Computed values

crystal, space group, method, ω_p [eV], √⟨v_F²⟩ [×10⁵ m/s], ρ·λ [×10⁻¹⁶ Ω m²], minimum plasma energy ħω_p [eV], highest plasma frequency ω_p in any direction [eV], ρλ product along the best axis [×10⁻¹⁶ Ω m²]
intermetallic La₃CuAl₃Sn₂, P6̄2m, r²SCAN, 2.94, 4.29, 25.1, 2.61, 3.10, 22.7
V₃SiC, Cmcm, r²SCAN, 3.14, 2.73, 15.2, 2.43, 4.18, 9.13
Ni5CoSe12, C2/m, r²SCAN+rVV10, 2.33, 3.69, 39.1, 2.07, 2.47, 36.2
intermetallic Ti₂CuGa₃, Fmmm, r²SCAN, 2.34, 3.02, 29.8, 1.77, 3.13, 17.7